Task: estimate the GGA-PBEsol result for Si on an Al site at the Al-terminated θ-CuAl2(001)/Ta-terminated WC-type TaN(0001) coincidence interface (one solute per 1.08 nm² of interface, lattice-matched at 3:15 surface cells with a 15° twist, mismatch strain of 0.1% and -3.7% taken up by TaN) (remark: not checked against measurements; an idealized interface, with no sites tried inside the TaN).
Answer: segregation energy from a substitutional site in bulk CuAl2 (negative if bound) (most stable site) -0.42 eV

Q: What does r²SCAN give for Zn substituting for Cu at the (211) twin boundary in θ-CuAl2 (solute coverage of one atom per 0.74 nm²) (remark: not checked against measurements)?
A: The segregation energy from a substitutional site in bulk CuAl2 (negative if bound) (most stable site) is -0.19 eV.

Task: estimate the rev-vdW-DF2 result for Mn substituting for Al at the coincidence interface of Al-terminated θ-CuAl2(001) with two sheets of graphene (one solute in every 1.08 nm², 3:20 surface cells coincident, 15° twist, graphene lattice strained by 3.5% and -0.4%) (remark: not checked against measurements; an idealized interface, with no sites tried inside the graphene).
Answer: segregation energy from a substitutional site in bulk CuAl2 (negative if bound) (most stable site) -0.01 eV

Q: What does r²SCAN give for Ru substituting for Al at the coincidence interface of Al-terminated θ-CuAl2(001) with Ti(0001) (replacing one Al atom 1.3 Å from the interface, one solute per 1.08 nm², 3:15 commensurate surface cells, twist angle 15°, in-plane strains of 0.1% and -3.6% in Ti) (remark: not checked against measurements; an idealized interface, with no sites tried inside the Ti; the partner has distorted; the host has moments that may be an artifact; the interface was relaxed in a higher electronic state)?
A: The segregation energy from a substitutional site in bulk CuAl2 (negative if bound) is -1.17 eV.